Calculated properties

Within HSE06 + SOC, electron carriers in Ag2InF5 (Cmcm) is found to have a Seebeck coefficient at 600 K and a carrier concentration of 1e+18 cm⁻³ of -504 uV/K, a Seebeck coefficient at 600 K and a carrier concentration of 1e+19 cm⁻³ of -308 uV/K and a Seebeck coefficient at 600 K and a carrier concentration of 1e+20 cm⁻³ of -132 uV/K. Within r2SCAN + SOC, electrons in CaGa2As2O7 (R32) is found to have a Seebeck coefficient at 600 K and a carrier concentration of 1e+18 cm⁻³ of -714 uV/K, a Seebeck coefficient at 600 K and a carrier concentration of 1e+19 cm⁻³ of -516 uV/K, a Seebeck coefficient at 600 K and a carrier concentration of 1e+20 cm⁻³ of -317 uV/K and a Seebeck coefficient at 600 K and a carrier concentration of 1e+21 cm⁻³ of -121 uV/K.